* HfO2 [Pca21], Al on Hf's site next to N on O's site, charge +1, at a 3-fold site of O, C1 symmetry: PBEsol at r²SCAN's lattice N–O bond length at the defect 1.410 Å, average distance between the defect Al atom and 2 neighboring O atoms 1.848 Å
* ZrSiO4 [I41/amd], Al on Si's site next to N on O's site, charge +3, C1 symmetry: RPBE at r²SCAN's lattice N–O bond length at the defect 1.174 Å